With r2SCAN, we obtain for As substituting for Si at the coincidence interface of tetragonal MoSi₂(110) with N-terminated TiN(111) (most stable site, one solute atom per 0.71 nm², matched at 4:9 surface cells, rotated by 0.1°, TiN strained by 0.9% and 0.6%) (remark: an idealized interface, with no sites tried inside the TiN) a shortest As–Si interatomic distance involving the solute of 2.58 Å, a shortest As–Mo interatomic distance involving the solute of 2.65 Å, a shortest As–N interatomic distance involving the solute of 3.35 Å, a Bader partial charge of the As impurity atom of -0.44 e, a Hirshfeld-partitioned magnetic moment of solute As of 0.00 Bohr magnetons and a Voronoi cell volume of the As solute of 17.7 Å^3.